Task: estimate the HSE06 hybrid DFT result for the CsF₂(001) surface [I4/mmm, #139] (t_film = 17.8 Å) (remark: doubtful: it includes the strain energy of another functional's geometry).
Answer: γ_surf 0.04 J m⁻²

Q: What does BEEF-vdW give for the (10-10) surface of Y4Ag2ZnAl [R-3m] (7.3 Å film) (remark: doubtful: it includes the strain energy of another functional's geometry)?
A: The γ_surf is 1.21 J m⁻².

Task: estimate the r2SCAN meta-GGA result for the (110) surface of TiMnRhCo [F-43m] (6.3 Å film) (remark: doubtful: it includes the strain energy of another functional's geometry).
Answer: γ_surf 2.27 J m⁻²

Task: estimate the PET-OMat-S (machine-learned potential) result for the SmOF(010) surface [Pnma, #62] (t_film = 5.6 Å).
Answer: γ_surf 1.04 J m⁻²

Q: What does PET-OMAD-S (machine-learned potential) give for the (010) surface of Zr2Ta3Ge4 [P21/c] (3.5 Å film)?
A: The γ_surf is 2.27 J m⁻².

Task: estimate the HSE06 hybrid DFT result for the (11-20) surface of Co2NiCu3 [P3m1] (7.4 Å film) (remark: doubtful: it includes the strain energy of another functional's geometry).
Answer: γ_surf 1.54 J m⁻²

Q: What does GGA-PBEsol give for the PdTiGe(112̄0) surface [P6̄m2, #187] (t_film = 8.5 Å)?
A: The γ_surf is 1.89 J m⁻².

Q: What does SevenNet-0 (machine-learned potential) give for the (10-10) surface of Co5Al [P-62m] (3.7 Å film)?
A: The γ_surf is 2.59 J m⁻².

Task: estimate the HSE06 hybrid DFT result for the ordered In₀.₂Ga₀.₈As₀.₈Sb₀.₂(100) surface [Imm2, #44] (t_film = 6.2 Å).
Answer: γ_surf 0.63 J m⁻²

Task: estimate the HSE06 hybrid DFT result for the (100) surface of PtPdZn4 [C2/m] (12.2 Å film) (remark: doubtful: it includes the strain energy of another functional's geometry).
Answer: γ_surf 0.91 J m⁻²

Task: estimate the SCAN+rVV10 result for the Cu₂Ti(010) surface [Cmcm, #63] (t_film = 6.8 Å) (remark: doubtful: it includes the strain energy of another functional's geometry).
Answer: γ_surf 1.95 J m⁻²

Task: estimate the BEEF-vdW result for the RhIrBaSi₂(100) surface [I4̄m2, #119] (t_film = 8.2 Å) (remark: doubtful: it includes the strain energy of another functional's geometry).
Answer: γ_surf 1.36 J m⁻²